With r2SCAN+rVV10, we obtain for an N atom (bonded to 2 H and C, and to In of the surface; donating an H bond to O) of intact adsorbed aniline on bare (111) slab of bixbyite-phase In2O3 (coverage 0.56 per nm²) a smallest bond length d(N–H) of 1.01 Å, a distance from N to its farthest bonded H neighbor of 1.02 Å, a bonded N–C distance of 1.40 Å, a d(N–In_surf) of 2.43 Å, a donated H-bond length (H···O) of 2.07 Å and a z coordinate relative to the highest non-hydrogen atom of the slab without adsorbate of 1.4 Å. Calculations on Hg on Sn's site in rutile SnO2 in P42/mnm (charge 0, spin 1, about D2h symmetry, nucleus: O with 3 Sn at 2.06 to 2.07 Å, 4.68 Å from the atom with the most spin, mean of 2 alike) with DD-PBE0 on HSE06 geometries yield an isotropic ¹⁷O hyperfine constant A_iso of -4.71 MHz, an anisotropic ¹⁷O hyperfine coupling constant b (A∥ = a + 2b) of -2.35 MHz, a ¹⁷O nuclear quadrupole coupling e²Qq/h of 6.72 MHz and a N↑ − N↓ in the atom's Voronoi cell of 0.026 electrons. Calculations on the etch step O2(g) → 2 O (each on 3 Ti) (O2 breaking its O-O bond) on clean TiN(111) surface with titanium termination (0.93 nm² cell) with r2SCAN+rVV10 (remark: not checked against measurements; no saddle was found; r2SCAN+rVV10's magnetism here may be an artefact) yield a reaction barrier with respect to the path's starting point of 0.00 eV. With r2SCAN+rVV10, we obtain for α-MoO3(010) (initially bare) at a coverage of 5.4 HF/nm² (1.29 nm² cell) (remark: a rebuilt layer, which a real surface needn't reach; the slab may be too thin) a mean net atomic charge (Bader) after modification, surface Mo with 1 added F neighbours of 2.83 e, a mean Mo–O back-bond length before modification, for back bonds that stay intact, surface Mo bonded to 1 of the added F of 1.956 Å and a d_bb(Mo–O), mean over intact back bonds, after modification, surface Mo bonded to 1 added F of 1.944 Å. Calculations on the aqueous cleavage of the Si-As bond of SiH2(OH)-AsH2 (a cluster model of arsenic-doped silicon) by HF2⁻ with NH4⁺ (3 further explicit waters, etchant at 1 mol/L, its parts already together, associative path) with LC-ωPBE-D3(BJ)/SMD//B3LYP-D4 (remark: this method missed its lab check; the change with temperature is unreliable) yield a lg(k/s⁻¹) per bond from Eyring theory at 80 °C and c(preassociated etchant) = 1 mol/L of 3.9. With rev-vdW-DF2, we obtain for the SiCl4* → SiCl3* + Cl* step on Si-terminated CoSi2(111) at an acetylacetonate (acac) precoverage of 3.4 nm⁻² (1.49 nm² cell, acac: acetylacetonate) (remark: the layer has a lower arrangement that the search missed; the barrier may be too high, as the path starts above the reactants' lowest state; the surface itself rearranges; counts from the reactant's rearranged layer; the top may be too high, as its layer is in a higher form than the reactant's; the barrier may be too low, as DFT didn't follow the whole path) a length of the breaking Si-Cl bond in the transition state of 2.36 Å, an absolute value of the transition-state imaginary frequency, frozen slab of 165 cm^-1, a transition-state net Bader charge of the adsorbate of -0.69 e and a ZPE correction to E_a,fwd of -0.05 eV. With PBEsol on HSE06 geometries, we obtain for the complex formed by substitutional Sn on the Si site and the Cu interstitial in quartz (silica) in P3_221, no. 154 (charge 0, spin 1/2, about C1 symmetry, nucleus: Si with 4 O at 1.59 to 1.62 Å, 3.21 Å from the atom with the most spin) (remark: this charge is never the stable one) a N↑ − N↓ in the atom's Voronoi cell of 0.004 electrons. With r2SCAN+rVV10, we obtain for antipolar orthorhombic Hf0.5Zr0.5O2 (space group Pbca) in which yttrium substitutes for 3.12% of the cations and fluorine for 1.56% of the anions (stress-free, one quasi-random Zr16Hf15YO63F cell) a Q_Bader(Y), mean of 2.26 e, a Q_Bader(Hf), mean of 2.73 e, a Q_Bader(Zr), mean of 2.69 e, a Q_Bader(O), mean of -1.36 e and a Q_Bader(F), mean of -0.82 e.